| Formula | Symmetry | System | Method | Mean outward shift of the defect site's first shell of neighbours [Å] | Largest shift of a host atom [Å] |
|---|---|---|---|---|---|
| ordered Ba0.5Sr0.5PdZn | P-3m1 | neutral strontium antisite on the barium site (Sr_Ba), calculated in a cell of 24 atoms | r2SCAN meta-GGA | -0.034 | 0.040 |